{"compound": "Ru deposition on an Ru(0001) substrate by thermal ALD with sequential exposures to Ru(CO)5 and then CH3OH", "system": "doses: 10 Pa for 2 s then 100 Pa for 10 s, with 5 s purges", "method": "a mean-field microkinetic model on r2SCAN+rVV10//rev-vdW-DF2 (worse than guessing on published processes)", "remark": "this model missed its lab check; the model has no sink for the precursor's carbon, so any that stays limits growth; unlimited, CVD-like growth from an endless supply of gas, with solid C favoured", "net Ru atom uptake per ALD cycle at 100 °C [atoms/nm²]": 1.9, "net Ru atom uptake per ALD cycle at 200 °C [atoms/nm²]": 210, "net Ru atom uptake per ALD cycle at 300 °C [atoms/nm²]": 25000, "net Ru atom uptake per ALD cycle at 400 °C [atoms/nm²]": 130000}